Computed values

| Formula | System | Functional | Remark | Result |
|---|---|---|---|---|
| Si(100)-(2×1), with one OH and one H on each dimer, and every OH on the same side of the row | band of the bend of OH bonded to Si (mixed with the rock of CH3 bonded to N; one mode per cell) at the reacting site after the step O-H* + Hf(NEtMe)4 → O-Hf(NEtMe)3* + HNEtMe, 1.2 nm² cell | r²SCAN+rVV10 | not checked against measurements; this method's intensities are noisy on Si and Ge, and weak ones by twofold or more; the product may have lower forms | infrared intensity (per cell, field normal to the surface) 15 km/mol |
| H-passivated 4H-SiC(0001) with single-bilayer steps | band of the bend of CH bonded to three Si (2 modes per cell) at the reacting site before the step H* + H* → H2(g) (at an atom of a step's edge and the lower terrace's nearest (C-H and Si-H); with very narrow terraces), lateral cell size 2.6 nm² | PBEsol | not checked against measurements | infrared intensity (per cell, field normal to the surface) 12 km/mol |
| amorphous SiO2 with 4.1 OH per nm² | band of the symmetric C-H stretch of CH2 bonded to C and N (mixed with the symmetric C-H stretch of CH3 bonded to N; 2 modes per cell) at the reacting site before the step O-H* + O-Hf(NEtMe)3* → (O)2Hf(NEtMe)2* + HNEtMe (earlier: Hf(NEtMe)4 binds at O-H and loses NEtMe as HNEtMe), 1.5 nm² cell | r²SCAN+rVV10 | not checked against measurements; one small patch, and a learned potential made the glass | infrared intensity (per cell, field normal to the surface) 74 km/mol |
| (0001)-oriented α-Al2O3 with a hydroxylated surface (15.3 bridging OH sites/nm²) | band of the O-H stretch of hydrogen-bonded OH bonded to two Al (one mode per cell) at the reacting site after the step O-H* + O-HfCl3* → (O)2HfCl2* + HCl (earlier: HfCl4 binds at O-H and loses Cl as HCl), lateral cell size 1.4 nm² | PBEsol | not checked against measurements; the product may have lower forms; rough, from few k-points | infrared intensity (per cell, summed over both in-plane directions) 680 km/mol |
| H-terminated Ge(001)-(2×1) | band of the bend of H bonded to two Ge (mixed with the bend of GeH bonded to two Ge; the lower in wavenumber of 2 such; one mode per cell) at the reacting site after the step H* + H* → H2(g) (with both atoms from the first of two neighbouring top atoms that aren't dimerised (GeH-H and GeH-H); each site atom also has an outer H), lateral cell size 2.6 nm² | PBEsol | not checked against measurements; the product may have lower forms; rough, from few k-points | infrared intensity (per cell, summed over both in-plane directions) 97 km/mol |
| hydroxylated (-111) surface of monoclinic HfO2 with 2.3 terminal OH/nm² and 2.3 bridging OH/nm² | band of the symmetric W-F stretch of F bonded to W (mixed with the bend of OH bonded to two Hf; one mode per cell) at the reacting site after the step O-H* + WF6 → O-WF5* + HF, lateral cell size 1.3 nm² | PBEsol | not checked against measurements; the product may have lower forms | infrared intensity (per cell, field normal to the surface) 55 km/mol |
| (3 OH + H2O)/GaN(0001) with one adsorbate atop every surface Ga | band of the O-H stretch of hydrogen-bonded OH2 bonded to Ga (the 5th highest in wavenumber of 5 such; one mode per cell), lateral cell size 1.0 nm² | PBEsol | not checked against measurements; the slab has an unscreened polarization field; rough, from few k-points | infrared intensity (per cell, summed over both in-plane directions) 6000 km/mol |
| AlN(10-10), with one NH2 on each top Al and one H on each top N | band of the scissor of NH2 bonded to Al (2 modes per cell) at the reacting site before the step N-H* + SiMe3(NMe2) → N-SiMe3* + HNMe2, 0.9 nm² cell | r²SCAN+rVV10 | not checked against measurements | infrared intensity (per cell, field normal to the surface) 36 km/mol |